Calculated properties

At the rev-vdW-DF2 level, Cl transfer to the surface (SiH2Cl2* → SiH2Cl* + Cl*) on the Si-terminated Mo3Si(110) slab with a preadsorbed I layer of 5.9 atoms nm⁻² (periodic surface cell of 1.35 square nanometres) (remark: not checked against measurements; an adsorbed state may be short-lived) shows a surface reaction energy ΔE, each adsorbate in its own cell of 1.27 eV. At the RPBE level, orthorhombic Al3Ni [Pnma] (Fe3C-type structure (c < a < b), uniaxial tension along [010]) (remark: not checked against measurements; in r2SCAN an instability sets in before the peak) shows an engineering strain at the peak of the tensile stress–strain curve of 13.2 %. At the DD-RSH-CAM level, substitutional Ce on the Si site in α-N4Si3 (Wyckoff position 6c, coordinated by 4 N at an average distance of 1.74 Å) (remark: less sure for a partly filled d or f shell; the carriers may be the host's own; a charge may not be stable; not checked against measurements) shows a (+2/0) CTL above the VBM of 1.48 eV and a (+2/0) CTL below the CBM of 5.78 eV. At the harmonic transition-state theory on optB88-vdW//rev-vdW-DF2 level, the reaction Al(dmap)I2* → Al(dmap)I* + I* on Al/Ni-terminated NiAl(110) (dmap: 1-dimethylamino-2-propoxide) (remark: the same calculation in rev-vdW-DF2 missed its lab check on barriers; a bond is so stretched that an adsorbate may be little more than its pieces; the barrier may be too low, as DFT didn't follow the whole path) shows a 200 °C forward rate constant, log10(k/s⁻¹) of 12.3, a 300 °C forward rate constant, log10(k/s⁻¹) of 12.3 and a 400 °C forward rate constant, log10(k/s⁻¹) of 12.3. At the r²SCAN on HSE06 geometries level, a complex of substitutional Ge on the Al site and substitutional Mg on the Al site in AlN (charge +1, spin 1/2, about Cs symmetry, nucleus: N with 3 Al at 1.91 Å and 1 Mg at 2.20 Å, with the most spin) (remark: in a test radical the isotropic part was over 25% off the all-electron value) shows a ¹⁴N Fermi contact hyperfine constant of 29.6 MHz and a ¹⁴N anisotropic hyperfine constant b (A∥ = a + 2b) of 25.6 MHz. At the r²SCAN on r²SCAN+rVV10 geometries level, a C atom (in C6H13O3V; bonded to 3 H and C; C-C 1.49 Å; one of 2 alike) of the adsorbed product of the step O-VO(OiPr)2* + H → O-VO(OiPr)(OCMe2)* + H2 (earlier: VO(OiPr)3 binds at O-H and loses OiPr as iPrOH) on α-cristobalite SiO2(101) with 4.9 single silanols per nm² (coverage 0.61 per nm²) (remark: the product may have lower forms; less sure, as electrons probably drifted into a level that the hole pulls down) shows a Bader charge on core-ionised C, counting the hole's positive charge of -1.14 e and a ΔN_Bader of the adsorbate (core-hole state minus ground state, overestimates charge transfer) of 0.10. According to r²SCAN with a full core hole, an O atom (neighbours Ga at 1.91 Å (which has 5 O), Ga at 2.02 Å (5 O), In at 2.05 Å (6 O), In at 2.23 Å (6 O)) in amorphous indium gallium oxide with an atomic In:Ga ratio of 1:5 (pristine, quenched model 3, 1 eV broadening, energies calibrated against the measured ZnO peak) (remark: such values missed their lab check; a learned potential made the glass) has an O K-edge absorption onset at a cross section of 0.25 Mb of 532.55 eV, a centroid energy of the O K-edge absorption spectrum between 528 and 548 eV of 538.85 eV, an O K-edge NEXAFS peak position (1st of 3) of 534.4 eV, an energy position of oxygen K-edge XANES peak 2 of 3 of 537.8 eV and a position of the 3rd of 3 oxygen K-edge X-ray absorption peaks of 539.9 eV. At the DD-r²SCAN level, a complex of substitutional Sn on the Hf site and the Li interstitial in monoclinic HfO2 (spin-polarized, total moment 1 μB at charge state 0 and 0 μB at charge state -1, not the lowest-energy structure but a metastable one at charge state 0) (remark: one charge is never the lowest (negative U)) shows a (0/-1) CTL above the VBM of 4.55 eV and a (0/-1) CTL below the CBM of 2.03 eV. According to r²SCAN, a Zn atom (bonded to 4 O; 3.13 Å from the defect) at an O vacancy holding one H (charge -1; as H on metal; the missing O was bonded to 4 Zn; nearest metals Zn at 1.9 Å, Zn at 1.9 Å, Zn at 2.0 Å, Zn at 2.5 Å and In at 3.0 Å) in amorphous indium zinc oxide with an atomic In:Zn ratio of 1:5 (remark: such values missed their lab check; a learned potential made the glass; it may ionize in a larger cell; metals trap two of the electrons, and in HSE06 such forms are almost never as stable as charge +1) has a ⁶⁷Zn quadrupole coupling constant (C_Q) of 17.5 MHz and an electric-field-gradient (EFG) asymmetry η of 0.86. At the DD-r²SCAN level, substitutional Ti on the Al site in AlAs (minimum-energy configuration at every charge state) (remark: not checked against measurements) shows a (0/-1) CTL above the VBM of 1.77 eV, a pressure coefficient of the energy separation from the VBM up to the (0/-1) level of 22 meV/GPa and a pressure coefficient of EC − ε(0/-1) of -40 meV/GPa. According to TASK on r²SCAN geometries, Mg-substituted 4H-SiC (P63mc, dopant concentration 7.6×10²⁰ cm⁻³, 1.56% of Si positions) (neutral dopants periodically arranged on quasi-cubic sites (4 C neighbors, symmetry 3m), undoped lattice constants from r2SCAN, SOC omitted) (remark: not checked against measurements; another form is close in energy, and other methods may prefer it; one dopant per cell can't show mixed charge states) has a host-band free-carrier count per dopant of 0.00. According to HSE06, Ni on Al's site in α-Al2O3 [R-3c] (charge -1, spin 1, about C3 symmetry, nucleus: O with 4 Al at 1.83 to 2.01 Å, 4.2 Å from the atom with the most spin, mean of 3 alike) has a ¹⁷O A-tensor eigenvalue of smallest magnitude of -0.67 MHz, a principal component of A(¹⁷O) with the second-largest magnitude of -0.74 MHz, a principal component of A(¹⁷O) with the largest absolute value of -1.50 MHz and an A_iso^core(¹⁷O) of 0.11 MHz. At the optB88-vdW//rev-vdW-DF2 level, the reaction of adsorbed Zn(C2H5)2 with adsorbed WOF4 to form adsorbed Zn(C2H5)2F and WOF3 on W(110) (remark: this method puts whole depositions too far uphill; an adsorbate has partly split) shows a surface reaction energy ΔE, each adsorbate in its own cell of -0.58 eV. At the transition-state theory on PBEsol level, a N adatom on Ru(10-10) (remark: the same calculation in r2SCAN+rVV10 missed its lab check on barriers) shows a k_hop per path along the easiest direction (T = 25 °C) of 34 s⁻¹, a k_hop per path along the easiest direction (T = 100 °C) of 6900 s⁻¹, a k_hop per path along the easiest direction (T = 250 °C) of 2.9e+06 s⁻¹ and a k_hop per path along the easiest direction (T = 400 °C) of 8.4e+07 s⁻¹. At the LAK on r²SCAN geometries level, an O atom (bonded to 2 In and 1 Ga; 2.57 Å from the defect) (the lower in coupling of 2 such) at interstitial H (charge +1; as a hydroxyl; nearest metals In at 2.7 Å, In at 2.7 Å, In at 2.8 Å, Ga at 3.1 Å and In at 3.5 Å) in amorphous indium gallium oxide with an atomic In:Ga ratio of 3:1 (remark: such values missed their lab check; a learned potential made the glass) shows a NQCC C_Q for ¹⁷O of 3.59 MHz. At the HSE06 on r²SCAN geometries level, an O atom (bonded to 3 In; 2.91 Å from the defect) at an O vacancy (charge +2; the missing O was bonded to 2 In and 2 Zn; nearest metals Zn at 2.1 Å, In at 2.2 Å, In at 2.6 Å, Zn at 2.8 Å and Zn at 3.1 Å) in amorphous In-Ga-Zn-O (In:Ga:Zn = 5:1:6) (remark: such values missed their lab check; a learned potential made the glass) shows a NQCC C_Q for ¹⁷O of 5.74 MHz. At the r²SCAN ΔSCF on r²SCAN+rVV10 geometries level, a C atom (in C2H6Ga; bonded to 3 H and Ga; one of 2 alike) of the adsorbed product of the step GaMe3 → GaMe2* + Me* on bare Pt(111) (coverage 0.94 per nm²) (remark: not checked against measurements; the program warned about the relaxation's electronic state; the product may have lower forms) shows an EB(C 1s) + Φ(adsorbate-free surface) − EB(C 1s, C bonded to 3 H and Ga in gas-phase GaMe3) of -1.28 eV, an initial-state part of the C 1s shift (relative to C bonded to 3 H and Ga in gaseous GaMe3, after adding the adsorbate-free surface's work function) of 1.13 eV and a final-state (screening) part of the C 1s shift (relative to C bonded to 3 H and Ga in gaseous GaMe3, after adding the adsorbate-free surface's work function) of -2.41 eV. At the HSE06 level, V_O near the SiO2/Al0.25Ga0.75N interface on the polar faces of Al0.25Ga0.75N (4.7 Å deep in a-SiO2 on N-face Al0.25Ga0.75N (000-1), interface 2, 2 Si neighbours) (remark: one site in one model; a metastable level; its rebonding leaves an atom further out short of a bond; this method missed its lab check; includes rebonding) shows a mass-weighted distortion ΔQ (+1/0) of 12.3 amu^½ Å. At the rev-vdW-DF2 level, CCHCHCHCO* → CHCHCHC* + CO* on Ir(100) (remark: not checked against measurements) shows a surface reaction energy ΔE, each adsorbate in its own cell of -1.02 eV. According to PBEsol at r²SCAN's lattice, a complex of substitutional In on the Ga site and the Be interstitial in GaN (charge +2, Cs symmetry, local vibrational mode: the highest of 5, mainly a stretch of N-Be) has a harmonic frequency of 884 1/cm. At the rev-vdW-DF2 level, bilayer WSSe along the AbA BcB → AbA CaC sliding path (bottom layer S-W-Se, top layer Se-W-S, read upward) (compressed along the stacking direction at 8 GPa, stacking written bottom first, anions in caps) (remark: not checked against measurements) shows a lattice constant a (taken from the isolated layer and kept fixed) of 3.234 Å, a change in the electrostatic potential offset (upper vacuum plateau minus lower) of 218.8 mV, a magnitude of ΔP_2D/2 on switching (out-of-plane dipole per unit area) of 0.969 pC/m, a monolayer 2D elastic constant C11 of 137.3 N/m and a monolayer 2D elastic constant C12 of 26.4 N/m. According to r²SCAN, hexagonal CW [P-6m2] (WC prototype, tensile loading in the [2-1-10] direction at a fixed negative pressure of magnitude 2 GPa, other stresses relaxed, stress and strain referenced to the hydrostatic state) has a relative change in volume ΔV/V0 under 30% tensile strain of 12.2 %. At the ωB97M-V//ωB97X-D3(BJ) level, the reactant complex of the gas-phase protolysis Pt(CH3)2(cod) + (CH3)2NNH2 → Pt(CH3N(CH3)NH)(CH3)(cod) + CH4 (singlet; cod: 1,5-cyclooctadiene) (remark: not checked against measurements) shows a H_rel (298 K, separated reactants as zero) of -31.4 kJ/mol. At the DD-r²SCAN level, a complex of substitutional Cu on the Zn site and a Zn vacancy defect in OZn (spin-polarized, total moment 3 μB at charge state 0 and 2 μB at charge state -1) (remark: a lower electronic state was found; such values missed their lab check) shows a reorganisation energy λ for q = 0, starting at the q = -1 equilibrium geometry of 0.77 eV, a Huang-Rhys parameter for charge state 0, from the relaxed geometry of charge state -1 of 25, a ħω_eff, charge state q = 0, along the 0/-1 configuration coordinate of 26 meV, a reorganisation energy λ for q = -1, starting at the q = 0 equilibrium geometry of 0.98 eV, a Huang-Rhys parameter for charge state -1, from the relaxed geometry of charge state 0 of 28 and a ħω_eff, charge state q = -1, along the 0/-1 configuration coordinate of 32 meV. At the ωB97X-D3(BJ) level, the formation of RuH2(SiH3)2(PF3)3 from RuH2(PF3)3 and Si2H6 by gas-phase oxidative addition (remark: an atom bridges the metal and another atom in the product; the path may end in a higher isomer of the product) shows a reaction entropy ΔSr (298 K, 1 bar) of -186.7 J/(mol K) and a zero-point vibrational energy contribution to the heat of reaction of 11.2 kJ/mol. At the rev-vdW-DF2 on r²SCAN+rVV10 geometries level, one F atom interacting with a free-standing 1H-WSe2 monolayer containing one V_Se on its top face (remark: r2SCAN+rVV10 missed the one such barrier measured; bonds of the sheet break open; partly strain, at r2SCAN+rVV10's lattice constant) shows a TS energy for crossing the sheet (free-atom reference) of 0.48 eV, an ETS for penetration relative to ½ F2 of 1.65 eV and a ΔETS (permeation, pristine-sheet adatom reference) of 2.42 eV. At the PBEsol on r²SCAN geometries level, vacancy-mediated Os diffusion in cubic CTa [Fm-3m] (substituting for Ta, as a complex with a vacant Ta site) (remark: not checked against measurements) shows an impurity–vacancy binding energy (positive if attractive) of 0.29 eV. According to PBE0-D3(BJ)/SMD//B3LYP-D4, wet-chemical Si-H bond oxidation by aqueous H2O2 in a SiH(SiH3)2-H cluster representing silicon (cluster-continuum, 1 added explicit waters, etchant at 1 M, stepwise oxidative path) (remark: this method missed its lab check) has a relative Gibbs energy of the pre-reactive complex (25 °C, separated reactants as zero) of 29.5 kJ/mol, a ΔG‡(TS1) vs. separated reactants (Si–O formation, 25 °C) of 143.1 kJ/mol, a Gibbs free energy change for forming the intermediate adduct from the separated reactants at 25 °C of 135.4 kJ/mol, a G_rel of TS2 (H–O formation, Si–H and O–O scission, 25 °C, zero at isolated reactants) of 145.7 kJ/mol and a product-complex free energy at 25 °C, referenced to the free reactants of -385.6 kJ/mol. At the CCSD(T)//PBE0-D3(BJ) level, the gas-phase reaction RhF3 + NH3 → RhF2(NH2) + HF (remark: not checked against measurements; a ground state's spin is unsure; the program warned about an electronic state; a large T1 diagnostic) shows a 298 K reaction enthalpy of -64.5 kJ/mol. According to r²SCAN molecular dynamics, the recoil ejection of S from the surface of clean Mo(100) surface after addition of 1.3 S/nm² (outermost S atom with 5 S-Mo bonds to the surface, recoil along the outward surface normal, 0.79 nm² cell, 0 K) (remark: this method missed its lab check on differences between elements' cohesive energies; r2SCAN probably overstates the slab's magnetism) has a recoil ejection threshold of 7.18 eV and a threshold recoil energy as a multiple of the removal energy without relaxation of 1.03. At the harmonic transition-state theory on optB88-vdW//rev-vdW-DF2 level, the ALD surface step RhCl(PF3)2* + B* → Rh(PF3)2* + BCl* on Rh(111) with 23.5 nm⁻² of preadsorbed B (periodic surface cell of 1.57 square nanometres) (remark: the same calculation in rev-vdW-DF2 missed its lab check on clean surfaces' barriers; the surface itself rearranges; a bond is so stretched that an adsorbate may be little more than its pieces; the layer rearranges into a higher form than its reference, and a lower one may exist; it may split as it lands; the layer has a lower arrangement that the search missed; the barrier may be far too high, as the path may not begin at the reactant's lowest pose; the search may have missed a lower arrangement of the layer; may be too fast, as any rise to the separated fragments isn't counted) shows a log10 of the forward rate coefficient in s⁻¹ per surface site at 200 °C, for unit coverages of the reactants of -2.6, a log10 of the forward rate coefficient in s⁻¹ per surface site at 300 °C, for unit coverages of the reactants of 0.1 and a log10 of the forward rate coefficient in s⁻¹ per surface site at 400 °C, for unit coverages of the reactants of 1.9. According to optB86b-vdW on r²SCAN geometries, vacancy-mediated Rh diffusion in cubic Al2Pt [Fm-3m] (substituting for Al, as a complex with a vacant Al site) (remark: not checked against measurements; activation energies built on it missed their lab check) has a migration barrier in all three dimensions of 1.98 eV and an energy of the highest solute–vacancy exchange transition state above the lowest-energy solute–vacancy pair of 2.02 eV.